DFT results

Within rev-vdW-DF2, the F adatom on the Si-terminated Mo3Si(110) surface (the most weakly bound atom of an adsorbed layer of 10.3 F atoms/nm² (7 per cell), with the others left on the surface, most stable site) (remark: metastable, as a structure with another adatom moved lies lower) is found to have a vertical offset of F above the highest atoms of the clean substrate of 1.30 Å, a d_min(F–Mo) of 1.90 Å, a minimum separation between this F and the remaining F adatoms of 2.68 Å and a q_Bader(F) of -0.57 e.